HSE06+D3(BJ)//r2SCAN+rVV10 run on Fe_6 on 2D hexagonal BN (monolayer), unreacted with the surface (remark: the same calculation in r2SCAN+rVV10 missed its lab check; the program warned about an electronic state) finished: energy change on going from the flat-lying to the heaped or upright form = -1.66 eV